{"formula": "TaNi2Al3", "sg": "P4/mmm", "xc": "r2SCAN", "volume per atom [Å³ per atom]": 13.3}
{"formula": "Rb2AgRhCl6", "sg": "P-3m1", "xc": "PET-OMat-S+D3(BJ) (machine-learned potential)", "elastic modulus C44 [GPa]": 0.46, "Poisson's ratio (Hill)": 0.370}
{"formula": "Pt7Ag5", "sg": "Pmm2", "xc": "HSE06", "DOS within ~0.4 eV of EF [states/eV per atom]": 0.506}
{"formula": "NbNi2", "case": "(001)-oriented slab, with a thickness of about 11 Å, orientation given in the ordered crystal's own axes", "xc": "r2SCAN", "work function [eV]": 4.62}
{"formula": "Y2Cu2GeSn", "sg": "P3m1", "xc": "BEEF-vdW", "remark": "doubtful: it includes the strain energy of another functional's geometry", "formation energy per atom [eV/atom]": -0.61}
{"formula": "TaSn3S8", "sg": "C2/m", "xc": "rVV10", "DOS within ~0.4 eV of EF [states/eV per atom]": 0.215, "arithmetic mean of the Voigt and Reuss shear moduli [GPa]": 20.76, "E_VRH [GPa]": 52.31, "Poisson's ratio (Hill)": 0.260}
{"formula": "CsTlO2", "sg": "R-3m", "xc": "MACE-MPA-0+D3(BJ) (machine-learned potential)", "lowest optical phonon frequency at Γ (imaginary shown as negative) [cm⁻¹]": 53.39}
{"formula": "CaZr2TeO8", "sg": "Cmmm", "case": "substitutional Y on the Ca site, 1/4 substitution", "xc": "r2SCAN", "substitution energy [eV]": -0.91}
{"formula": "Nb3Se2", "case": "neutral Se vacancy in a sheet, 45-atom cell", "xc": "HSEsol", "DOS within ~0.4 eV of EF [states/eV per atom]": 0.353}
{"formula": "Pt3Ag7", "case": "(110)-oriented slab, thickness ≈ 9 Å, indexed as {111} in the underlying cubic cell, Hg substituted for the outermost Ag", "xc": "LDA", "remark": "doubtful", "DOS within ~0.2 eV of EF [states/eV per atom]": 0.511}
{"formula": "Bi3InS6", "sg": "P21/m", "case": "(010) surface, 6.0 Å film", "xc": "HSEsol", "computed lowest direct band-gap energy E_dir [eV]": 1.983}
{"formula": "K2HOBr(0 1 0) slab", "sg": "P2_1/m", "case": "8.4 Å thick film", "xc": "PBEsol", "ionization potential [eV]": 5.01}
{"formula": "Sr2Ta2O7 (strontium pyrotantalate)", "sg": "C2/m", "case": "substitutional N on the O site (3-fold site), 1/21 substitution", "xc": "SCAN+rVV10", "total spin magnetic moment of the cell [μB]": 1, "largest single-site spin moment (m_max) [μB]": 0.568}
{"formula": "Mg3Cd2Zn3O8", "sg": "P3m1", "case": "neutral Zn vacancy (site 2 of 3), 48-atom cell, from the pure elements", "xc": "MACE-MPA-0 (machine-learned potential)", "energy of formation [eV]": 4.59}
{"formula": "MoGeO2", "sg": "R-3m", "xc": "HSE06", "computed band gap [eV]": 0.00}
{"formula": "Mg4AgAu5InHg", "sg": "P2/m", "xc": "PBEsol", "incompressibility [GPa]": 95}